formula, system, functional, remark, "ΔE_pen of the molecule through the layer, relative to the free gas-phase molecule [eV]"
TiI4* on Al-terminated Al3Ti(110) precovered by CH3* at 7.1 nm⁻², 1.4 nm² surface supercell, r2SCAN+rVV10//rev-vdW-DF2, "the layer has a lower arrangement that the search missed; the search may have missed a lower arrangement of the layer; the layer is metastable; a rough estimate, and no saddle; the path's top lies elsewhere", 0.96
TaCl5* on Si-terminated TaSi2(10-12) precovered by CH3* at 6.5 nm⁻², 1.53 nm² surface supercell, rev-vdW-DF2, "a rough estimate, and no saddle; the path's top lies elsewhere", 0.43
H2 on Cl-precovered Mo(321) (7.2 Cl/nm²), 1.11 nm² surface supercell, RPBE//rev-vdW-DF2, "a rough estimate, and no saddle", 0.63
Sc(N(CH3)2)3 adsorbed on Al/Sc-terminated Al3Sc(111) precovered with 3.4 CH3CH(CH2)CH3 per nm², 2.03 nm² surface supercell, optB88-vdW//rev-vdW-DF2, "a rough estimate, and no saddle; the path's top lies elsewhere", 0.48
TiBr4 adsorbed on Al-terminated γ-TiAl(110) precovered with 3.7 CH3CH(CH2)CH3 per nm², 1.37 nm² cell, rev-vdW-DF2, "may include a further rebuilding of the surface; a rough estimate, and no saddle", 1.06
SiH3CH3 adsorbed on Si-terminated Mo3Si(110) precovered with 7.4 Br per nm², 1.35 nm² surface supercell, rev-vdW-DF2, "a rough estimate, and no saddle", 0.75
MoI4 on the Si-terminated tetragonal MoSi2(112) surface at an initial Cl coverage of 8.1 atoms/nm², 1.24 nm² surface supercell, RPBE//rev-vdW-DF2, "the layer has a lower arrangement that the search missed; may include a further rebuilding of the surface; a rough estimate, and no saddle; the path's top lies elsewhere", 2.80